{"compound": "Li2MnSnO4", "space_group": "Pc, monoclinic", "method": "r2SCAN meta-GGA", "ρ [g/cm³]": 4.29, "energy relative to competing phases [meV per atom]": 116, "E_coh [eV atom⁻¹]": 4.56}
{"compound": "ordered Mg0.6Hg0.4Se", "space_group": "I-4m2, tetragonal", "method": "r2SCAN meta-GGA", "ρ [g/cm³]": 5.24, "energy relative to competing phases [meV per atom]": 13, "E_coh [eV atom⁻¹]": 2.84}